First-principles data

interfacial N migration in Si(110)/SiO2 at ε = +4.4% (model A, O–Si⁴⁺–O path around site 19, θ(Si–O–Si) = 139° and 147°) by PET-MAD (a learned potential) -> site energy difference (final site minus initial site) -0.786 eV, energy barrier for the hop 0.582 eV
O migration along the Si²⁺–O–Si⁴⁺ path at the Si(001)/SiO2 interface under +7.5% strain (model B, across 32, Si–O–Si angle of 168°) by r2SCAN (CP2K, relaxed) -> site energy difference (final site minus initial site) 0.00127 eV, energy barrier for the hop 2.14 eV